Simulation summary

At the r²SCAN+rVV10 level, a free-standing (110) film of 6 cation layers cut from tetragonal (P42/nmc) HfO2 (indexed on a 3.6 × 3.6 × 5.2 Å cell, with 1 × (O replaced by 2 F) on each face per 26 Å² cell) (remark: not checked against measurements; it may have no barrier to the lower form; only metastable) shows a surface formation energy (mean of both faces, relative to the crystal and free HF and H2O at 0 K) of 0.55 J/m2, a ΔE vs. bulk m-phase (P21/c) and free HF and H2O at 0 K of 275.9 meV per cation, an E_rel with respect to the lowest minimum located for this film of 207 meV per cation and a magnitude of the vacuum potential step across the slab of 0.13 eV.

According to LDA on r²SCAN+rVV10 geometries, a free-standing (110) film of 4 cation layers cut from monoclinic (P21/c) ZrO2 (bare) (remark: not checked against measurements) has a surface formation energy (mean of both faces) of 1.51 J/m2, an E − E(bulk monoclinic P21/c) of 905.7 meV per cation and a magnitude of the vacuum potential step across the slab of 0.00 eV.